Computed values

V_O in amorphous In-Sn-O (In:Sn = 1:1 at. ratio), mean of the values at the individual sites by HISS + transition-state theory with r2SCAN prefactors (remark: a learned potential made the glass; not checked against measurements) -> log10 rate constant (s⁻¹) at 100 °C for the lowest-barrier vacancy migration step, q = +2 2.8, log10 rate constant (s⁻¹) at 250 °C for the lowest-barrier vacancy migration step, q = +2 5.7, log10 rate constant (s⁻¹) at 400 °C for the lowest-barrier vacancy migration step, q = +2 7.4
interstitial fluorine in amorphous indium zinc oxide (In:Zn = 1:1), mean of the values at the individual sites by HSE06 + transition-state theory with r2SCAN prefactors (remark: a learned potential made the glass; not checked against measurements; a lower hop is often missed; one hop doesn't show how mobile it is; leaves out hops that are too fast for the theory, which lowers the mean) -> log10 of the F hopping rate in s⁻¹ over the lowest barrier, charge state -1, at 100 °C -1.6, log10 of the F hopping rate in s⁻¹ over the lowest barrier, charge state -1, at 250 °C 2.5, log10 of the F hopping rate in s⁻¹ over the lowest barrier, charge state -1, at 400 °C 4.7
oxygen interstitial (O_i) in a-In-Ga-Zn-O with In:Ga:Zn = 4:2:3, mean of the values at the individual sites by HSE06 + transition-state theory with r2SCAN prefactors (remark: a learned potential made the glass; not checked against measurements; it may sooner change its charge at most sites; a lower hop is often missed) -> decimal logarithm of the lowest-barrier hop rate per second for the O–O dimer bond shifting to another pair of O, charge 0, at 100 °C -5.2, decimal logarithm of the lowest-barrier hop rate per second for the O–O dimer bond shifting to another pair of O, charge 0, at 250 °C 0.0, decimal logarithm of the lowest-barrier hop rate per second for the O–O dimer bond shifting to another pair of O, charge 0, at 400 °C 2.9
oxygen interstitial (O_i) in a-In-Ga-Zn-O with In:Ga:Zn = 3:2:1, mean of the values at the individual sites by r2SCAN + transition-state theory (remark: a learned potential made the glass; not checked against measurements; it may sooner change its charge at most sites; a lower hop is often missed) -> decimal logarithm of the lowest-barrier hop rate per second for the O–O dimer bond shifting to another pair of O, charge 0, at 100 °C -0.8, decimal logarithm of the lowest-barrier hop rate per second for the O–O dimer bond shifting to another pair of O, charge 0, at 250 °C 3.2, decimal logarithm of the lowest-barrier hop rate per second for the O–O dimer bond shifting to another pair of O, charge 0, at 400 °C 5.4
interstitial H in amorphous InGaZnO4, mean over sites by HISS + transition-state theory with r2SCAN prefactors (remark: a learned potential made the glass; not checked against measurements; leaves out hops that are too fast for the theory, which lowers the mean) -> log10 proton hopping rate [s⁻¹], lowest-E_a jump to a neighboring O, charge +1, 400 °C 7.9
an interstitial N2 molecule in amorphous In-Ga oxide (In:Ga = 1:2), mean over sites beside voids by DD-PBE0 + transition-state theory with r2SCAN prefactors (remark: a learned potential made the glass; not checked against measurements; a lower hop is often missed; one hop doesn't show how mobile it is) -> log10 of the lowest-barrier hop's rate per second, charge 0, N₂ moving to another site, at 100 °C -10.5, log10 of the lowest-barrier hop's rate per second, charge 0, N₂ moving to another site, at 250 °C -3.8, log10 of the lowest-barrier hop's rate per second, charge 0, N₂ moving to another site, at 400 °C -0.1
H interstitial in amorphous Ga₂O₃, mean of the values at the individual sites by DD-PBE0 + transition-state theory with r2SCAN prefactors (remark: a learned potential made the glass; not checked against measurements; in r2SCAN it would probably ionise first at some sites) -> order of magnitude (log10) of the per-second rate of the lowest-barrier H hop among the metals at 100 °C, charge state -1 0.9
O vacancy with one H inside, in amorphous InNbO (cation ratio In:Nb = 5:1), mean of the values at the individual sites by HISS + transition-state theory with r2SCAN prefactors (remark: a learned potential made the glass; not checked against measurements) -> order of magnitude (log10) of the per-second rate of the lowest-barrier H hop among the metals at 100 °C, charge state +1 -8.2, order of magnitude (log10) of the per-second rate of the lowest-barrier H hop among the metals at 250 °C, charge state +1 -2.2, order of magnitude (log10) of the per-second rate of the lowest-barrier H hop among the metals at 400 °C, charge state +1 1.2